Computed values

amorphous InGaZnO4 of low density (5.53 g/cm³), 11 O atoms (those within 4 Å of the defect) at an O vacancy holding one H (charge +1; as H on metal; the missing O was bonded to 2 In and 1 Ga; nearest metals In at 2.1 Å, In at 2.2 Å, Ga at 2.9 Å, Zn at 3.8 Å and Zn at 4.1 Å) by DFT-r2SCAN (remark: not checked against measurements; a learned potential made the glass; without the cell's charged background, about 0.2 eV higher per unit of positive charge) -> mean initial-state chemical shift in O 1s binding energy with respect to the same sites in the defect-free host 0.03 eV